DFT results

* a single Co adatom on Co(0001) with Mg in a quarter of its top layer: RPBE (remark: the added element's arrangement is assumed) nearest-neighbour distance to Co at the saddle point for the most facile hop 2.16 angstrom, perpendicular height at the transition state for the most favourable hop, referenced to the clean surface's highest atom 1.11 angstrom, Bader charge at the transition state of the lowest-barrier hop -0.38 e, absolute value of the Hirshfeld-projected spin moment on the adatom, easiest-hop TS 2.04 μ_B